First-principles data

[PBEsol] 2-atom niobium cluster on the (111) surface of silicon, each top Si atom capped by one H, best structure found, including reacted configurations (remark: the same calculation in r2SCAN+rVV10 missed its lab check; it reacts with the surface, and a lower structure may well be missing; the program warned about an electronic state): mean adsorption energy per atom relative to free atoms (positive = exothermic) = 5.41 eV
[r²SCAN+rVV10] a 5-atom Pd cluster on bare TiN(111), ending in Ti, lowest form found, unreacted with the surface (remark: this method missed its lab check; a larger cell may hold a lower, longer shape; the slab's magnetism may be an artefact): mean adsorption energy per atom relative to free atoms (positive = exothermic) = 5.20 eV, splitting energy into 3-atom + 2-atom adsorbed clusters = 0.48 eV
[PBEsol] Pt_5 on single-layer MoS₂, minimum-energy configuration found, non-reacted with the surface (remark: the same calculation in r2SCAN+rVV10 missed its lab check; the program warned about an electronic state): mean adsorption energy per atom relative to free atoms (positive = exothermic) = 4.39 eV
[HSE06+D3(BJ)//r²SCAN+rVV10] Rh_4 cluster on α-cristobalite SiO₂(101) with 4.9 Si-CH₃ groups per nm², minimum-energy configuration found, non-reacted with the surface (remark: the same calculation in r2SCAN+rVV10 missed its lab check; rests on an intact structure that is metastable against reacting with the surface): mean adsorption energy per atom relative to free atoms (positive = exothermic) = 2.26 eV, splitting energy into 2-atom + 2-atom adsorbed clusters = 2.95 eV